Simulation summary

Calculations on the reaction O-AlMe2* + O3 → O-AlMe(CH2-OOOH)* (oxidant's insertion; following O-H* + AlMe3 → O-AlMe2* + CH4; the grafted Al is bonded to one O and one OH of the surface) on α-cristobalite SiO2(101) with 4.9 single silanols per nm² (1.63 nm² cell) with transition-state theory on r2SCAN+rVV10 (remark: not checked against measurements; a lower path may exist; one determinant describes ozone poorly) yield a base-10 logarithm of the rate constant (s⁻¹) at 300 °C, with the adsorbed state as the initial state of 7.8 and a base-10 logarithm of the rate constant (s⁻¹) at 400 °C, with the adsorbed state as the initial state of 8.5.
With transition-state theory on rev-vdW-DF2//r2SCAN+rVV10, we obtain for the reaction Si2H6(g) → SiH3* + SiH3* (dissociative adsorption; the two halves go to the two atoms of one dimer) at whichever two nearby dimer atoms give the lowest path (bare Ge and bare Ge) on Si (001) (clean, 2x1, top 3 layers Ge) (2.36 nm² slab cell) (remark: r2SCAN+rVV10 missed its lab check on barriers) a base-10 logarithm of the rate constant (s⁻¹) at 800 °C, with the adsorbed state as the initial state of 7.3 and a base-10 logarithm of the rate constant (s⁻¹) at 1000 °C, with the adsorbed state as the initial state of 8.1.
With transition-state theory on HSE06-D3(BJ)//r2SCAN+rVV10, we obtain for the reaction CH3* + H* → CH4(g) (recombinative desorption) at the two atoms of one dimer (Si-CH3 and Si-H) on otherwise Cl-terminated Si(001)-(2×1) (periodic cell with a 2.36 nm² cross section) (remark: r2SCAN+rVV10 missed its lab check on barriers; the reference surface relaxed to a lower form) a log_10 of the elementary rate constant k in s⁻¹ for passage over the barrier at T = 400 °C of -6.6, a log_10 of the elementary rate constant k in s⁻¹ for passage over the barrier at T = 600 °C of -1.9, a log_10 of the elementary rate constant k in s⁻¹ for passage over the barrier at T = 800 °C of 1.1 and a log_10 of the elementary rate constant k in s⁻¹ for passage over the barrier at T = 1000 °C of 3.1.